Compound, System, Theory, Remark, ¹⁷O quadrupole coupling constant (C_Q) [MHz]
non-crystalline InGaZnO4 formed by cooling at 3 kelvin per picosecond, "O atom (bonded to 3 Ga; 2.98 Å from the defect) at an O vacancy (charge 0; the missing O was bonded to 1 In and 2 Ga; nearest metals Ga at 1.5 Å, Ga at 1.7 Å, In at 2.4 Å, In at 3.2 Å and Ga at 3.6 Å)", LAK on r²SCAN geometries, such values missed their lab check; a learned potential made the glass, 5.76